Simulation summary

tin sesquioxide (R-3, rhombohedral) by optB86b-vdW → atomic volume 17.1 Å3/atom
AuY<sub>6</sub>Te<sub>5</sub> (P-3m1, trigonal) by r2SCAN+D4 → total magnetic moment per atom 0.00 Bohr magnetons per atom
IrCo<sub>6</sub>CrAs<sub>24</sub> (P-1, triclinic) by r2SCAN meta-GGA → ρ<sub>calc</sub> 6.96 g/cc, formation energy ΔE<sub>cp</sub> relative to the most competing phases 18 meV per atom, cohesion energy 3.65 eV/atom, density of states at the Fermi level 0.01 per eV per atom
Ir<sub>2</sub>Os (Cmcm, orthorhombic), (001)-oriented surface by RPBE → RPBE molecular adsorption energy of N<sub>2</sub> -0.39 eV
Pd<sub>3</sub>Co (Pm-3m, cubic), (111)-oriented surface by RPBE → E<sub>ad</sub> of H using RPBE -0.29 eV, ΔE<sub>ads</sub>(OH) at the RPBE level 0.38 eV, H adsorption energy minus OH adsorption energy (RPBE) -0.66 eV
Mo<sub>2</sub>Tl<sub>3</sub>CsO<sub>8</sub> (P-3m1, trigonal) by r2SCAN+rVV10 → splitting between the lowest and next conduction bands at the conduction band minimum 0.33 eV, minimum splitting between the top two valence bands near the VBM 0.69 eV, effective hole mass m<sub>h</sub>* along the direction of smallest mass 2.82 m_e, hole effective mass in the heaviest direction 3.68 m_e, energy separation between the VBM and the opposite-spin valence band edge 0.00 eV, vertical energy spacing from the valence band edge to the next band below 1.12 eV
Ti<sub>5</sub>Ba<sub>6</sub>OS<sub>15</sub> (C222<sub>1</sub>, orthorhombic), (021)-oriented surface by r2SCAN meta-GGA → surface energy γ 0.46 J/m2
NiSe<sub>2</sub>O<sub>7</sub> (P-1, triclinic) by r2SCAN+U+rVV10 → atomic volume 13.6 Å3/atom
AlGa<sub>2</sub>Ge<sub>3</sub>As<sub>3</sub>O<sub>18</sub> (P312, trigonal) by r2SCAN+rVV10 → electron DOS mass 0.28 m_e, valence-band DOS effective mass 7.34 m_e, smallest splitting between the lowest and next conduction bands near the conduction band minimum 1.36 eV, minimum directional electron effective mass 0.28 m_e, heaviest principal electron mass 0.32 m_e, magnitude of the exchange splitting of the conduction band edge 0.00 eV
InAuPd<sub>2</sub> (I4/mmm, tetragonal) by r2SCAN meta-GGA → shear elastic modulus 45 GPa, tensile modulus 123 GPa
Fe<sub>3</sub>Si<sub>4</sub>O<sub>12</sub>H<sub>2</sub> (P1, triclinic), scheme: MBD-FI, parts: layers by HSE06+TS (on r2SCAN+U+rVV10's structures) → HSE06+TS exfoliation energy 21.8 meV/Å^2
TcMoW<sub>2</sub>TaO<sub>15</sub> (R3c, rhombohedral) by HSE06 hybrid DFT → calculated band gap E<sub>g</sub> 2.42 eV
WMgN<sub>2</sub> (R3m, rhombohedral) by r2SCAN meta-GGA → r2SCAN high-frequency relative permittivity 9.81
Ta4BC3 (Cmcm) by r2SCAN meta-GGA → atomic volume 11.2 Å3/atom
BaLi<sub>2</sub>GeTe<sub>4</sub> (I-42m, tetragonal) by r2SCAN+rVV10 → total magnetic moment per atom 0.00 Bohr magnetons per atom
Sr<sub>5</sub>Si<sub>2</sub>IF (I4/mcm, tetragonal) by r2SCAN meta-GGA → calculated band gap E<sub>g</sub> 0.12 eV